Formula	Space group	System	Method	Remark	Result
IrCu3Al6	-	(11-20) film, about 8 Å thick, with Ti for the outermost Al	GGA-PBEsol	-	density of states within about 0.2 eV of the Fermi energy 0.879 states/eV per atom; near-E_F spin polarization 3.10 %; maximum spin magnetic moment on a single atom 0.478 μB
Hf3Zr3AuSb2(10-10) slab	P-62m	13.3 Å thick layer	EV93	-	density of states within about 0.2 eV of the Fermi energy 1.028 states/eV per atom
YAu2Al2	I4/mmm	-	r²SCAN	-	density of states within about 0.2 eV of the Fermi energy 0.446 states/eV per atom
SrPt2ZnGe(100) slab	I-4m2	6.5 Å thick layer	HISS	doubtful	density of states within about 0.2 eV of the Fermi energy 0.353 states/eV per atom
MgTi5(11-20) slab	P-6m2	5.8 Å thick layer	r2SCAN+rVV10	-	density of states within about 0.2 eV of the Fermi energy 1.111 states/eV per atom
HfRh3Ge2(10-10) slab	P63/mmc	3.7 Å thick layer	r2SCAN+SOC	-	density of states within about 0.2 eV of the Fermi energy 0.709 states/eV per atom
TaWAu(100) slab	P4/nmm	8.2 Å thick layer	SCAN+rVV10	-	density of states within about 0.2 eV of the Fermi energy 0.692 states/eV per atom
Nb5Ir4Rh	P4/mmm	-	SG4	-	density of states within about 0.2 eV of the Fermi energy 0.832 states/eV per atom
TaSnS4	C2/m	freestanding sheet, 3-layer	HSE06+D3(BJ)	-	density of states within about 0.2 eV of the Fermi energy 0.325 states/eV per atom
MgPt5Al2(100) slab	I4/mmm	10.0 Å thick layer	HSE12	-	density of states within about 0.2 eV of the Fermi energy 0.272 states/eV per atom
TiRuRhZn	-	(110) thin film, ~9 Å thick, outermost Rh replaced by Ir	vdW-DF-cx	-	density of states within about 0.2 eV of the Fermi energy 0.695 states/eV per atom
Ti2TaMo6(010) slab	C2/m	13.2 Å thick layer	r2SCAN+SOC	-	density of states within about 0.2 eV of the Fermi energy 0.888 states/eV per atom
ordered Ta0.5Nb0.5W(110) slab	P4/mmm	4.5 Å thick layer	vdW-DF3-opt1	doubtful	density of states within about 0.2 eV of the Fermi energy 1.444 states/eV per atom
IrPtNi3Al5	P4mm	-	HSEsol	-	density of states within about 0.2 eV of the Fermi energy 0.272 states/eV per atom
Ti4Al3(0001) slab	P63/m	11.2 Å thick layer	SG4	-	density of states within about 0.2 eV of the Fermi energy 1.028 states/eV per atom
Ni3AgSn3(010) slab	Cm	6.1 Å thick layer	HISS	-	density of states within about 0.2 eV of the Fermi energy 0.351 states/eV per atom
NiBi3(010) slab	Pnma	10.2 Å thick layer	DFT-LDA	-	density of states within about 0.2 eV of the Fermi energy 0.382 states/eV per atom
Ti3Co2Ga3(10-10) slab	P-62m	17.1 Å thick layer	r²SCAN	-	density of states within about 0.2 eV of the Fermi energy 0.637 states/eV per atom
ZrTiAg	-	(101) thin film, with a thickness of about 10 Å	optB88-vdW	-	density of states within about 0.2 eV of the Fermi energy 1.273 states/eV per atom
Mg3Y3Au2Ga(10-10) slab	P-62m	19.7 Å thick layer	r2SCAN+SOC	doubtful	density of states within about 0.2 eV of the Fermi energy 0.637 states/eV per atom
BaAgZn2	R-3m	-	r2SCAN+SOC	-	density of states within about 0.2 eV of the Fermi energy 0.628 states/eV per atom; average Fermi velocity 5.318 10⁵ m/s
UPt(001) slab	Cmcm	7.9 Å thick layer	GGA-PBEsol	-	density of states within about 0.2 eV of the Fermi energy 2.523 states/eV per atom; near-E_F spin polarization 50.02 %; maximum spin magnetic moment on a single atom 1.655 μB
SrAg4	I4/mmm	(100) surface, 8.6 Å film	GGA-PBEsol	doubtful	density of states within about 0.2 eV of the Fermi energy 0.413 states/eV per atom
ordered Hf0.5Ti1.5Mn	P4/mmm	-	HISS	-	density of states within about 0.2 eV of the Fermi energy 0.631 states/eV per atom